Simulation summary

Task: estimate the DFT (r2SCAN) result for MgAl2SeS3 (space group Cm).
Answer: G_Hill 23.12 GPa, E_VRH 59.52 GPa, alloy formation enthalpy from the I-42m parent compounds MgAl2Se4 and MgAl2S4 3.978 meV/atom, Poisson's ratio (Voigt–Reuss–Hill average) 0.287, polycrystalline longitudinal sound velocity 5.397 km s⁻¹ and vt (polycrystal) 2.950 km s⁻¹

Task: estimate the DFT (PBEsol) result for Mg2SiGeO6 (space group #8).
Answer: G_Hill 42.05 GPa, E_VRH 107.5 GPa, ω_max(Γ) of the simulation cell 968.9 1/cm, Poisson's ratio (Voigt–Reuss–Hill average) 0.278, polycrystalline longitudinal sound velocity 6.006 km s⁻¹ and vt (polycrystal) 3.329 km s⁻¹

Q: What does MACE-MPA-0 (machine-learned potential) give for Ga5P4As (space group #119)?
A: The G_Hill is 41.69 GPa, the E_VRH is 106.3 GPa, the second-order elastic constant C11 is 140.4 GPa, the second-order elastic constant C12 is 38.05 GPa, the second-order elastic constant C13 is 58.84 GPa and the second-order elastic constant C33 is 117.1 GPa.

Q: What does DFT (PBEsol) give for KNaHg2Br6 (space group R-3)?
A: The G_Hill is 4.77 GPa, the E_VRH is 12.55 GPa, the second-order elastic constant C11 is 23.17 GPa, the second-order elastic constant C12 is 11.78 GPa and the second-order elastic constant C13 is 5.31 GPa.

Task: estimate the PET-OMat-S (machine-learned potential) result for Co4Pd (space group #164).
Answer: G_Hill 84.18 GPa, E_VRH 218.2 GPa, second-order elastic constant C11 306.6 GPa, second-order elastic constant C12 132.6 GPa, second-order elastic constant C13 101.1 GPa and second-order elastic constant C33 321.4 GPa

Q: What does PET-OMat-S (machine-learned potential) give for NiAu4Zn3 (space group #123)?
A: The G_Hill is 18.25 GPa, the E_VRH is 52.12 GPa, the second-order elastic constant C11 is 122.7 GPa, the second-order elastic constant C12 is 119.4 GPa, the second-order elastic constant C13 is 117.7 GPa and the second-order elastic constant C33 is 128.1 GPa.

Q: What does PET-OMat-S (machine-learned potential) give for LaVN2 (space group #152)?
A: The G_Hill is 56.19 GPa, the E_VRH is 147.0 GPa, the second-order elastic constant C11 is 189.9 GPa, the second-order elastic constant C12 is 82.55 GPa, the second-order elastic constant C13 is 93.05 GPa and the second-order elastic constant C33 is 241.0 GPa.

Task: estimate the PET-OMAD-S (machine-learned potential) result for HfTiW2As4 (space group #8).
Answer: G_Hill 81.21 GPa, E_VRH 205.8 GPa, ω_max(Γ) of the simulation cell 307.2 1/cm, alloy formation enthalpy from the Pmc21 parent compounds TiWAs2 and HfWAs2 10.07 meV/atom, Poisson's ratio (Voigt–Reuss–Hill average) 0.267 and polycrystalline longitudinal sound velocity 4.841 km s⁻¹

Task: estimate the PET-OMat-S (machine-learned potential) result for Co2NiPtB4 (space group #8).
Answer: G_Hill 94.36 GPa, E_VRH 254.1 GPa, ω_max(Γ) of the simulation cell 755.0 1/cm, Poisson's ratio (Voigt–Reuss–Hill average) 0.346, polycrystalline longitudinal sound velocity 6.361 km s⁻¹ and vt (polycrystal) 3.084 km s⁻¹

Q: What does PET-MAD-S 1.6 (machine-learned potential) give for Sr2PtSn6 (space group #164)?
A: The G_Hill is 16.17 GPa, the E_VRH is 42.90 GPa, the second-order elastic constant C11 is 54.88 GPa, the second-order elastic constant C12 is 24.57 GPa, the second-order elastic constant C13 is 34.93 GPa and the second-order elastic constant C33 is 88.98 GPa.

Q: What does DFT (PBEsol) give for KRbReBr6 (space group #216) (remark: not the ground state)?
A: The G_Hill is 7.05 GPa, the E_VRH is 18.08 GPa, the ω_max(Γ) of the simulation cell is 216.5 1/cm, the maximum local spin moment is 2.297 μ_B, the Poisson's ratio (Voigt–Reuss–Hill average) is 0.283 and the polycrystalline longitudinal sound velocity is 2.228 km s⁻¹.

Task: estimate the MACE-MPA-0 (machine-learned potential) result for SrRh2As2 (space group #14).
Answer: G_Hill 21.72 GPa, E_VRH 58.15 GPa, Poisson's ratio (Voigt–Reuss–Hill average) 0.339, polycrystalline longitudinal sound velocity 3.533 km s⁻¹, vt (polycrystal) 1.745 km s⁻¹ and Debye temperature from elastic constants 212.6 K

Task: estimate the DFT (PBEsol) result for BaIrGeO6 (space group #149) (remark: not the ground state; doubtful).
Answer: G_Hill 37.44 GPa, E_VRH 99.80 GPa, second-order elastic constant C11 204.1 GPa, second-order elastic constant C12 108.5 GPa, second-order elastic constant C13 57.00 GPa and second-order elastic constant C33 111.2 GPa

Q: What does PET-OMat-S (machine-learned potential) give for Cr2Co3Ni3S8 (space group #22)?
A: The G_Hill is 25.39 GPa, the E_VRH is 66.05 GPa, the ω_max(Γ) of the simulation cell is 459.6 1/cm, the alloy formation enthalpy from the P-43m parent compounds CrNi3S4 and CrCo3S4 is -5.782 meV/atom, the Poisson's ratio (Voigt–Reuss–Hill average) is 0.301 and the polycrystalline longitudinal sound velocity is 4.561 km s⁻¹.

Q: What does SevenNet-l3i5 (machine-learned potential) give for Ta4Hf3VC6 (space group P1)?
A: The G_Hill is 103.0 GPa, the E_VRH is 267.6 GPa, the ω_max(Γ) of the simulation cell is 651.4 1/cm, the alloy formation enthalpy from the C2/m parent compounds Ta2V2C3 and Ta2Hf2C3 is 26.38 meV/atom, the Poisson's ratio (Voigt–Reuss–Hill average) is 0.299 and the polycrystalline longitudinal sound velocity is 5.314 km s⁻¹.

Q: What does DFT (PBEsol) give for Cs4Cu2SbBi (space group #38)?
A: The G_Hill is 4.83 GPa, the E_VRH is 12.95 GPa and the Poisson's ratio (Voigt–Reuss–Hill average) is 0.340.

Task: estimate the MACE-MPA-0 (machine-learned potential) result for LiGaPb2O6 (space group P-31m).
Answer: G_Hill 54.45 GPa, E_VRH 143.3 GPa, second-order elastic constant C11 228.9 GPa, second-order elastic constant C12 114.2 GPa, second-order elastic constant C13 69.29 GPa and second-order elastic constant C33 211.8 GPa

Task: estimate the PET-OMAD-S (machine-learned potential) result for Ca4PdN2 (space group #63).
Answer: G_Hill 32.39 GPa, E_VRH 83.20 GPa and Poisson's ratio (Voigt–Reuss–Hill average) 0.284

Q: What does DFT (r2SCAN) give for Al3GaSb4 (space group #215)?
A: The G_Hill is 32.65 GPa, the E_VRH is 81.81 GPa, the second-order elastic constant C11 is 85.76 GPa, the second-order elastic constant C12 is 39.86 GPa, the second-order elastic constant C44 is 41.36 GPa and the Poisson's ratio (Voigt–Reuss–Hill average) is 0.253.

Q: What does PET-OMat-S (machine-learned potential) give for SrMgRh4 (space group #216)?
A: The G_Hill is 34.14 GPa, the E_VRH is 94.09 GPa, the second-order elastic constant C11 is 151.5 GPa, the second-order elastic constant C12 is 117.1 GPa, the second-order elastic constant C44 is 53.89 GPa and the Poisson's ratio (Voigt–Reuss–Hill average) is 0.378.

Q: What does SG4 give for Fr2KCl3 (space group P-3m1)?
A: The G_Hill is 6.38 GPa, the E_VRH is 16.45 GPa, the second-order elastic constant C11 is 20.03 GPa, the second-order elastic constant C12 is 7.90 GPa, the second-order elastic constant C13 is 10.52 GPa and the second-order elastic constant C33 is 19.38 GPa.

Task: estimate the MACE-MPA-0 (machine-learned potential) result for Co6BSn2 (space group #225).
Answer: G_Hill 66.67 GPa, E_VRH 177.4 GPa, second-order elastic constant C11 241.8 GPa, second-order elastic constant C12 141.2 GPa, second-order elastic constant C44 80.52 GPa and Poisson's ratio (Voigt–Reuss–Hill average) 0.331

Q: What does SevenNet-l3i5 (machine-learned potential) give for Hf3Cr2N5 (space group I4/mmm)?
A: The G_Hill is 77.96 GPa, the E_VRH is 211.9 GPa, the second-order elastic constant C11 is 336.8 GPa, the second-order elastic constant C12 is 195.7 GPa, the second-order elastic constant C13 is 193.6 GPa and the second-order elastic constant C33 is 433.7 GPa.

Q: What does SevenNet-l3i5+D3(BJ) (machine-learned potential) give for Sr2TeBr2 (space group #166)?
A: The G_Hill is 8.92 GPa, the E_VRH is 22.97 GPa, the second-order elastic constant C11 is 39.35 GPa, the second-order elastic constant C12 is 14.01 GPa, the second-order elastic constant C13 is 12.09 GPa and the second-order elastic constant C33 is 19.04 GPa.

Q: What does SevenNet-0 (machine-learned potential) give for Rb2CaZn2Se3S (space group #8)?
A: The G_Hill is 11.33 GPa, the E_VRH is 29.22 GPa, the ω_max(Γ) of the simulation cell is 213.6 1/cm, the alloy formation enthalpy from the C2/m parent compounds Rb2CaZn2Se4 and Rb2CaZn2S4 is 6.847 meV/atom, the Poisson's ratio (Voigt–Reuss–Hill average) is 0.290 and the polycrystalline longitudinal sound velocity is 3.101 km s⁻¹.

Q: What does MACE-MPA-0 (machine-learned potential) give for Pt4Cu5 (space group I4/mmm)?
A: The G_Hill is 52.96 GPa, the E_VRH is 144.3 GPa, the second-order elastic constant C11 is 263.4 GPa, the second-order elastic constant C12 is 119.0 GPa, the second-order elastic constant C13 is 153.0 GPa and the second-order elastic constant C33 is 201.0 GPa.

Task: estimate the SevenNet-l3i5 (machine-learned potential) result for Ge3Sn3Pb2 (space group #5).
Answer: G_Hill 7.58 GPa, E_VRH 21.38 GPa, ω_max(Γ) of the simulation cell 206.1 1/cm, Poisson's ratio (Voigt–Reuss–Hill average) 0.410, polycrystalline longitudinal sound velocity 2.842 km s⁻¹ and vt (polycrystal) 1.108 km s⁻¹

Q: What does r2SCAN+D3(BJ) give for AsP3 (space group #2)?
A: The G_Hill is 23.13 GPa, the E_VRH is 56.65 GPa, the mixing energy relative to P and As in the Cmce structure is 22.04 meV/atom and the Poisson's ratio (Voigt–Reuss–Hill average) is 0.225.

Task: estimate the DFT (r2SCAN) result for CdIn2SnAs4 (space group I-42m).
Answer: G_Hill 27.16 GPa, E_VRH 70.21 GPa, second-order elastic constant C11 80.12 GPa, second-order elastic constant C12 44.47 GPa, second-order elastic constant C13 44.84 GPa and second-order elastic constant C33 78.90 GPa

Q: What does PET-OMAD-S (machine-learned potential) give for Ca4Pd3PtIn2 (space group #1)?
A: The G_Hill is 25.74 GPa, the E_VRH is 68.32 GPa, the ω_max(Γ) of the simulation cell is 207.4 1/cm, the alloy formation enthalpy from the C2/c parent compounds Ca2Pt2In and Ca2Pd2In is -1.460 meV/atom, the Poisson's ratio (Voigt–Reuss–Hill average) is 0.327 and the polycrystalline longitudinal sound velocity is 3.853 km s⁻¹.

Task: estimate the MACE-MPA-0 (machine-learned potential) result for TaIr2RuSi2 (space group #107).
Answer: G_Hill 106.0 GPa, E_VRH 284.9 GPa, ω_max(Γ) of the simulation cell 389.9 1/cm, alloy formation enthalpy from the P4/mmm parent compounds TaRu3Si2 and TaIr3Si2 -40.32 meV/atom, Poisson's ratio (Voigt–Reuss–Hill average) 0.344 and polycrystalline longitudinal sound velocity 5.563 km s⁻¹

Q: What does DFT (r2SCAN) give for Ga12Sn3Sb6Te2S (space group #42)?
A: The G_Hill is 29.32 GPa, the E_VRH is 73.02 GPa, the ω_max(Γ) of the simulation cell is 242.5 1/cm, the alloy formation enthalpy from the Fmm2 parent compounds Ga4SnSb2Te and Ga4SnSb2S is 2.629 meV/atom, the Poisson's ratio (Voigt–Reuss–Hill average) is 0.245 and the polycrystalline longitudinal sound velocity is 4.035 km s⁻¹.